DFT results

| Crystal | Case | Theory | Remark | Result |
|---|---|---|---|---|
| asymmetric 38.8° grain boundary (-8 -11 10)/(16 -5 -2) (Σ95) in CsCl-type RuAl | - | r2SCAN | not checked against measurements | grain-boundary energy γ$_{GB}$ 1.79 J/m^2 |
| the asymmetric 56.4° tilt grain boundary about [111], (-5 9 -4)/(-18 7 11) in fcc Cu | - | PBEsol | not checked against measurements; a lower structure may exist; sensitive to the k-points; may depend on the cell's size | grain-boundary energy γ$_{GB}$ 0.88 J/m^2 |
| the Σ83 (735)[11-2] symmetric tilt grain boundary in fcc Rh | - | PBEsol | the same calculation in r2SCAN missed its lab check | grain-boundary energy, γ$_{GB}$ 1.573 J/m^2 |
| the Σ37 (743)[-111] symmetric tilt grain boundary in bcc W | - | PBEsol | the same calculation in r2SCAN missed its lab check; may depend on the cell's size | grain-boundary energy, γ$_{GB}$ 1.944 J/m^2 |
| (41-52) twin boundary of WC-structured MoP | - | r2SCAN | not checked against measurements | grain-boundary energy, γ$_{GB}$ 1.898 J/m^2; boundary excess volume V$_{xs}$ per unit area 0.34 Å |
| the Σ21 (4-21)[11-2] symmetric tilt grain boundary in rock-salt HfN | - | RPBE | not checked against measurements | grain-boundary energy, γ$_{GB}$ 1.538 J/m^2 |
| Σ85 (760)[001] symmetric tilt grain boundary in fcc Al | - | PBEsol | the same calculation in r2SCAN missed its lab check; may depend on the cell's size | grain-boundary energy, γ$_{GB}$ 0.316 J/m^2 |
| Σ19 (532)[-111] symmetric tilt grain boundary in fcc Ir | - | PBEsol | the same calculation in r2SCAN missed its lab check | grain-boundary energy, γ$_{GB}$ 1.718 J/m^2 |
| Σ99 (771)[1-10] symmetric tilt grain boundary in diamond-cubic Si | - | PBEsol | not checked against measurements; a lower structure may exist; may depend on the cell's size | grain-boundary energy, γ$_{GB}$ 0.452 J/m^2 |
| the Σ3 (552)/(112)[1-10] asymmetric tilt grain boundary in bcc Mo | - | r2SCAN | this method missed its lab check | grain-boundary energy γ$_{GB}$ 1.959 J/m^2; V$_{xs}$/A 0.25 Å |
| the asymmetric 71° grain boundary (0 -1 1)/(2 -3 1) in δ-Ni2Si | - | RPBE | not checked against measurements | grain-boundary energy γ$_{GB}$ 0.52 J/m^2 |
| (110) twin boundary of C54-type TiSi$_{2}$ | with a the shortest axis and c the longest | PBEsol | not checked against measurements; a lower structure may exist | grain-boundary energy, γ$_{GB}$ 1.074 J/m^2 |